Task: estimate the PBEsol on HSE06 geometries result for a pair made of a substitutional Sn atom and a substitutional Te atom (Sn_Si–Te_Si) in c-Si (charge +1, spin 1/2, about C3v symmetry, nucleus: Si with 3 Si at 2.33 to 2.34 Å and 1 Te at 2.63 Å, with the most spin, mean of 3 alike) (remark: probably depends on the cell's size; the isotropic part lacks core polarization).
Answer: Fermi-contact hyperfine coupling a for silicon-29 -8.20 MHz and axial spin-dipolar term b of the ²⁹Si A-tensor (A∥ = a_iso + 2b) -8.20 MHz

Task: estimate the HISS result for N at the O position (N_O) in zircon-type ZrSiO4 (spin-polarized, total moment 1 μB at charge state +4 and 2 μB at charge state +3) (remark: it has rearranged away from the named sites; the same atoms are lower as another defect; one charge is never the lowest (negative U); such values missed their lab check).
Answer: vertical optical emission energy, conduction band to defect, charge +4 before capture 3.39 eV and vertical photoionisation energy for hole release from charge state +4 4.03 eV

Q: What does r2SCAN on r2SCAN+rVV10 geometries give for an N atom (bonded to 2 C and Al) of intact adsorbed Al(NMe2)3 on hydroxylated monoclinic HfO2(-111), with 2.3 terminal OH and 2.3 bridging OH per nm² (coverage 0.76 per nm²)?
A: The Bader atomic charge q(N) in the electronic ground state is -1.47 e, the N Bader charge (core-hole state, incl. hole charge) is -1.29 e and the gain in QTAIM electron population of the adsorbate due to the core hole (exaggerates the charge transfer) is 0.14.

Task: estimate the r2SCAN on r2SCAN+rVV10 geometries result for a 8-cation-layer (11-20) free-standing slab of La2O3 in the hexagonal P-3m1 phase (2 adsorbed H2O per face per 41 Å² surface unit cell, indices based on a 3.9 × 3.9 × 6.1 Å unit cell) (remark: not checked against measurements).
Answer: relative energy with respect to bulk hexagonal P-3m1 and gas-phase H2O at 0 K -36.4 meV per cation

Task: estimate the r2SCAN-D4/SMD//B3LYP-D4 result for acidic H3O⁺-promoted hydrolysis of GeH(GeH3)(OH)-GeH3 in water breaking the Ge-Ge bond (cluster model of Ge) (reactants plus 3 explicit H2O, etchant conc. 1 M, direct non-adduct route) (remark: this method missed its lab check; probably too high, as the hydronium must stay beside the bond).
Answer: ΔG of the reactant complex vs. separated reactants (25 °C) 18.5 kJ mol⁻¹, relative free energy of the transition state with respect to the separated reactants, Ge-O forms, Ge-Ge breaks and H transfers, 25 °C 165.5 kJ mol⁻¹ and product-complex free energy at 25 °C, referenced to the free reactants 23.2 kJ mol⁻¹

Task: estimate the HSE06 ΔSCF on r2SCAN+rVV10 geometries result for an N atom (in C11H25HfN3; bonded to H, 2 C and Hf) of reacted HfCp(NMe2)3 (turned into C11H25HfN3 (with H2 from the slab, on O)) on OH-terminated β-Ga2O3(010) with 5.8 terminal and 5.8 bridging hydroxyls per nm² (θ = 0.73 nm⁻²) (remark: not checked against measurements; other products may be lower).
Answer: core-level N 1s binding-energy shift relative to N bonded to 2 C and Hf in gaseous HfCp(NMe2)3, a mean over 3 such atoms 2.86 eV

Q: What does r2SCAN+rVV10 give for cluster of 2 Zn atoms on Cu(111) (lowest-energy non-flat-lying structure)?
A: The shortest intracluster Zn–Zn distance is 2.50 Å, the closest contact with a surface Cu atom is 2.41 Å, the sum of the Bader charges of the cluster atoms is 0.30 e, the net spin magnetisation of the cluster by Hirshfeld partitioning is 0.0 Bohr magnetons and the cluster–support adhesion energy, E_adh (gas-phase cluster fixed in the adsorbed geometry as reference, positive for binding) is 2.16 eV.

Task: estimate the r2SCAN+rVV10 result for wurtzite ZnS doped with 4.17% Ca on the cation sites (zero stress, single Zn46Ca2S48 SQS, monodomain state) (remark: not checked against measurements).
Answer: stiffness tensor element c11 121 GPa, stiffness tensor element c12 61 GPa, stiffness tensor element c13 51 GPa, stiffness tensor element c33 136 GPa and stiffness tensor element c44 26 GPa

Q: What does HISS give for the nitrogen vacancy with an added fluorine atom near the interface of Al2O3 deposited on Al0.25Ga0.75N(0001) (1.5 Å from the Al2O3/Ga-face Al0.25Ga0.75N(0001) interface (interface 1), on the Al0.25Ga0.75N side) (remark: one site in one model; the defect moves or rebonds away from this site; not checked against measurements)?
A: The energy required to remove the F atom to a free neutral atom at fixed defect charge +2 is 4.70 eV, the energy required to remove the F atom to a free neutral atom at fixed defect charge +1 is 3.45 eV and the binding energy with respect to free atomic fluorine for a mid-gap Fermi level in Al0.25Ga0.75N (positive means favourable) is 4.46 eV.

Q: What does PBEsol on r2SCAN geometries give for one impact of a neutral 25 eV Ar atom on clean α-Al2O3(0001) surface (incident along the normal, aimed at a point 0.1 Å from the highest Al atom, on a line that passes 0.10 Å from Al at the top and 1.61 Å from O 0.1 Å below the top, slab at 0 K, at the moment of the greatest force on the projectile) (remark: not checked against measurements; one trajectory, not a mean)?
A: The potential energy relative to the slab at rest and the projectile at infinity is 12.18 eV.

Q: What does DD-PBE0 on HSE06 geometries give for a pair made of Al at the Sn position and In at the Sn position (Al_Sn–In_Sn) in tetragonal rutile SnO2 (charge -1, spin 1/2, about Cs symmetry, nucleus: Sn with 6 O at 2.06 to 2.10 Å, 3.56 Å from the atom with the most spin)?
A: The ∫(ρ↑ − ρ↓) dV over the atom's Voronoi cell is -0.001 electrons.

Task: estimate the r2SCAN+rVV10 result for the etch step (*C)3Si• + HCl(g) → (*C)3SiCl + H(g) (the dangling bond taking Cl from HCl) on 4H-SiC(0001) with a monolayer of H (one on each outermost Si atom) (supercell cross-section 0.98 nm²) (remark: on the hexagonally stacked one of this polytype's two terraces; charges from the smooth valence density).
Answer: net atomic charge of the reacting Si in the TS from Bader analysis 2.43 e, net atomic charge of the reacting Cl in the TS from Bader analysis -0.50 e and net atomic charge of the reacting H in the TS from Bader analysis 0.11 e